Computed values

formula  system  method  remark  result
an O vacancy near the interface of SiO2 on the polar faces of GaN  4.8 Å into the amorphous SiO2 from interface 2, the N face, (000-1), of GaN against SiO2, at a site bonded to 2 Si  r2SCAN  one site in one model; a nearby site is lower; a lower state of another sort isn't counted; the same calculation in HSE06 missed its lab check  effective correlation energy U (charge +1) -0.41 eV
O vacancy close to the Ge(001)/Al2O3 interface  3.5 Å into the amorphous Al2O3 from interface 1, the upper (001) face of Ge against Al2O3, at a site bonded to 3 Al  HSE06  one site in one model; includes a wider rearrangement of the stack; not converged with the cell's size; a lower structure may be missing; this method missed its lab check  effective correlation energy U (charge +1) -1.80 eV
normal As-As bond close to the interface between Al2O3 and the As-terminated In0.5Ga0.5As(001) surface  1.2 Å into the In0.5Ga0.5As from interface 1, the upper As-terminated (001) face of In0.5Ga0.5As against Al2O3, at a site bonded to 1 As + 1 Ga + 1 In  HISS  one site in one model; the same calculation in HSE06 missed its lab check  effective correlation energy U (charge +1) 0.25 eV
Si vacancy near the interface of HfO2/SiO2 on Si0.75Ge0.25(001) strained to Si  1.7 Å into the Si0.75Ge0.25 from interface 1, the upper (001) face of Si0.75Ge0.25 against SiO2, at a site bonded to 1 Ge + 3 Si  HSE06  one site in one model; a nearby site is lower; a lower state of another sort isn't counted; includes a wider rearrangement of the stack; this method missed its lab check  effective correlation energy U (charge 0) 0.70 eV
V_O near the a-Al2O3/a-InGaZnO4 interface  1.5 Å into the amorphous InGaZnO4 from interface 1, at a site bonded to 1 Ga + 2 In  HSE06  one site in one model; a nearby site is lower; a lower state of another sort isn't counted; the carrier is trapped on other atoms nearby; a lower structure may be missing; this method missed its lab check  effective correlation energy U (charge +1) -0.24 eV
O vacancy near an interface of the HfO2/SiO2/Si(110) stack  2.5 Å into the amorphous SiO2 from interface 1, the upper (110) face of Si against SiO2, at a site bonded to 2 Si  HSE06  one site in one model; not converged with the cell's size; this method missed its lab check  effective correlation energy U (charge +1) -3.31 eV
amorphous indium gallium oxide (In:Ga = 1:2 in atomic ratio) with interstitial oxygen  at a site where it rests at charge 0 as a peroxide ion, with O bonded to Ga at 2.00 Å, In at 2.27 Å, and O bonded to Ga at 1.91 Å, Ga at 2.02 Å  HISS  a learned potential made the glass; not checked against measurements, and a related check on crystals missed; a single hole may be bound too weakly; one site in one model  effective correlation energy U -0.14 eV
amorphous Ga2O3 with one O atom replaced by N  at an O site originally bonded to Ga at 1.83 Å, Ga at 1.90 Å, Ga at 1.93 Å  HISS  a learned potential made the glass; not checked against measurements, and a related check on crystals missed; a single hole may be bound too weakly; one site in one model  effective correlation energy U 0.51 eV
amorphous InGaZnO4 with one O atom replaced by N  at an O site originally bonded to Zn at 1.91 Å, In at 2.16 Å, In at 2.16 Å, In at 2.29 Å  r2SCAN  a learned potential made the glass; not checked against measurements, and a related check on crystals missed; a single hole may be bound too weakly; one site in one model  effective correlation energy U 0.54 eV
Si vacancy near the HfO2/Si(001) interface  8.5 Å into the Si from interface 1, the upper (001) face of Si against HfO2, at a site bonded to 4 Si  HSE06  one site in one model; the defect moves or rebonds away from this site; not converged with the cell's size; this method missed its lab check  effective correlation energy U (charge 0) 0.36 eV; effective correlation energy U (charge -1) 0.40 eV
an O vacancy near the interface of amorphous HfO2 on amorphous InGaZn4O7  0.6 Å into the amorphous InGaZn4O7 from interface 1, at a site bonded to 1 Ga + 1 Hf + 1 Zn  r2SCAN  one site in one model; a nearby site is lower; a lower state of another sort isn't counted; includes a wider rearrangement of the stack; not converged with the cell's size; a lower structure may be missing; the same calculation in HSE06 missed its lab check  effective correlation energy U (charge +1) -0.69 eV
interstitial O in amorphous In-Ga-Zn oxide (In:Ga:Zn = 4:1:1)  at a site where it rests at charge 0 as a peroxide ion, with O bonded to Ga at 1.89 Å, In at 2.26 Å, and O bonded to Zn at 1.98 Å, In at 2.21 Å, Ga at 2.21 Å  DD-PBE0  a learned potential made the glass; not checked against measurements, and a related check on crystals missed; a single hole may be bound too weakly; one site in one model; includes a lasting rearrangement of the glass  effective correlation energy U 0.20 eV
C interstitial near the SiO2/4H-SiC(11-20) interface  0.9 Å into the 4H-SiC from interface 1, bonded to 1 C + 2 Si at charge +2, bonded to 1 C + 3 Si at charge -2  TASK  one site in one model; a lower state of another sort isn't counted; the defect moves or rebonds away from this site; the same calculation in HSE06 missed its lab check  effective correlation energy U (charge +1) 0.87 eV; effective correlation energy U (charge 0) 2.72 eV
Ga vacancy near the interface of Al2O3 on GaN(0001)  6.1 Å into the GaN from interface 1, the Ga face, (0001), of GaN against Al2O3, at a site bonded to 4 N  r2SCAN  one site in one model; the defect moves or rebonds away from this site; not converged with the cell's size; the same calculation in HSE06 missed its lab check  effective correlation energy U (charge +3) 0.78 eV
interstitial O2 in amorphous InGaZnO_x (In:Ga:Zn = 2:1:1)  at a site beside a void where it rests at charge 0 as a triplet O2 molecule, with O bonded to Zn at 2.43 Å, and O bonded to no metal  HISS  a learned potential made the glass; not checked against measurements, and a related check on crystals missed; one site in one model  effective correlation energy U -0.64 eV
one N atom replacing one O atom in amorphous In-Zn oxide (In:Zn atomic ratio 5:1)  mean over sites  HSE06 (relaxed in HSE06)  a learned potential made the glass; not checked against measurements, and a related check on crystals missed  effective correlation energy U -0.08 eV
V_O near the a-Al2O3/a-SiO2 interface  2.1 Å into the amorphous Al2O3 from interface 1, at a site bonded to 3 Al  HSE06  one site in one model; an unsure charge correction; a lower structure may be missing; this method missed its lab check  effective correlation energy U (charge +1) -1.02 eV
an N vacancy near the interface of Si3N4 on Si(111)  1.2 Å into the amorphous Si3N4 from interface 2, at a site bonded to 3 Si  TASK  one site in one model; the same calculation in HSE06 missed its lab check  effective correlation energy U (charge 0) 0.67 eV
a Si dangling bond (backed by two Si and one O) near the interface of ZrO2/SiO2 on Si(001)  0.6 Å into the Si from interface 1, the upper (001) face of Si against SiO2  TASK  one site in one model; the same calculation in HSE06 failed its lab check  effective correlation energy U (charge 0) 1.09 eV
vacant N site near the interface of Si3N4 on both polar faces of GaN  3.4 Å into the amorphous Si3N4 from interface 1, the Ga face, (0001), of GaN against Si3N4, at a site bonded to 3 Si  HSE06  one site in one model; this method missed its lab check  effective correlation energy U (charge 0) 0.39 eV
interstitial H near the interface of pseudomorphic Al0.5Ga0.5N on GaN(0001)  5.3 Å into the GaN from interface 1, the Ga face, (0001), of GaN against Al0.5Ga0.5N, bonded to 1 N at charge +1, bonded to 3 Ga at charge -1  HSE06  one site in one model; this method missed its lab check  effective correlation energy U (charge 0) -1.77 eV
O_i defect in amorphous In-Ga-Zn oxide, cation ratio In:Ga:Zn = 5:1:6  at a site where it rests at charge 0 as a peroxide ion, with O bonded to In at 2.17 Å, Zn at 2.21 Å, In at 2.55 Å, and O bonded to In at 2.13 Å, In at 2.38 Å, In at 2.41 Å  DD-PBE0  a learned potential made the glass; not checked against measurements, and a related check on crystals missed; a single hole may be bound too weakly; one site in one model  effective correlation energy U -0.83 eV
interstitial H near the interface of amorphous Al2O3 on amorphous InGa3Zn2O8  0.6 Å into the amorphous InGa3Zn2O8 from interface 1, bonded to 1 O at charge +1, bonded to 1 Zn at charge -1  TASK  one site in one model; its depth differs with its charge; the same calculation in HSE06 missed its lab check  effective correlation energy U (charge 0) -4.13 eV
O_i defect in amorphous In-Ga-Zn oxide, cation ratio In:Ga:Zn = 10:1:1  at a site where it rests at charge 0 as a peroxide ion, with O bonded to In at 2.28 Å, In at 2.28 Å, and O bonded to Ga at 1.92 Å, In at 2.23 Å, In at 2.60 Å  HSE06 (relaxed in HSE06)  a learned potential made the glass; not checked against measurements, and a related check on crystals missed; one site in one model; includes a lasting rearrangement of the glass  effective correlation energy U -0.54 eV
O vacancy close to the Ge(001)/GeO2 interface  3.5 Å into the amorphous GeO2 from interface 2, at a site bonded to 2 Ge  r2SCAN  one site in one model; the same calculation in HSE06 missed its lab check  effective correlation energy U (charge +1) -0.40 eV; effective correlation energy U (charge 0) 1.65 eV; effective correlation energy U (charge -1) 0.26 eV
H_i near the o-Hf0.5Zr0.5O2(100)/a-SiO2 interface  2.7 Å into the amorphous SiO2 from interface 2, bonded to 1 O at charge +1, bonded to 1 Si + 1 Zr at charge -1  HSE06  one site in one model; its depth differs with its charge; this method missed its lab check  effective correlation energy U (charge 0) -4.35 eV
interstitial O in amorphous In-Ga oxide (In:Ga = 1:1)  at a site where it rests at charge 0 as a peroxide ion, with O bonded to In at 2.17 Å, In at 2.19 Å, and O bonded to Ga at 1.96 Å, Ga at 2.20 Å, In at 2.29 Å  DD-PBE0  a learned potential made the glass; not checked against measurements, and a related check on crystals missed; a single hole may be bound too weakly; one site in one model  effective correlation energy U -1.08 eV
one N atom replacing one O atom in amorphous In-Ga oxide (In:Ga atomic ratio 3:1)  at an O site originally bonded to Ga at 2.01 Å, In at 2.07 Å, In at 2.08 Å, In at 2.28 Å  DD-PBE0  a learned potential made the glass; not checked against measurements, and a related check on crystals missed; a single hole may be bound too weakly; one site in one model  effective correlation energy U -0.60 eV
near-interfacial O_i defect in an a-Al2O3/a-InGaZn4O7 stack  7.0 Å into the amorphous InGaZn4O7 from interface 2, bonded to 1 In + 3 Zn at charge +2, bonded to 1 Ga + 2 In + 1 Zn at charge -2  HISS  one site in one model; the defect moves or rebonds away from this site; not converged with the cell's size; the same calculation in HSE06 missed its lab check  effective correlation energy U (charge -1) -0.94 eV
a-InGaZnO (In:Ga:Zn = 5:1:3) with one O atom replaced by N  at an O site originally bonded to Zn at 2.06 Å, In at 2.09 Å, In at 2.12 Å, In at 2.46 Å  HSE06  a learned potential made the glass; not checked against measurements, and a related check on crystals missed; a single hole may be bound too weakly; one site in one model  effective correlation energy U 0.32 eV
V_O near the a-HfO2/a-In3GaZn2O8 interface  2.9 Å into the amorphous In3GaZn2O8 from interface 1, at a site bonded to 2 Ga + 2 In  HISS  one site in one model; includes a wider rearrangement of the stack; not converged with the cell's size; a charge may be bound only by the small cell; a lower structure may be missing; the same calculation in HSE06 missed its lab check  effective correlation energy U (charge +1) -0.42 eV
an interstitial O2 molecule in amorphous In-Ga oxide (In:Ga = 1:5)  at a site beside a void where it rests at charge 0 as a triplet O2 molecule, with O bonded to no metal, and O bonded to Ga at 2.34 Å  HSE06 (relaxed in HSE06)  a learned potential made the glass; not checked against measurements, and a related check on crystals missed; one site in one model  effective correlation energy U 0.71 eV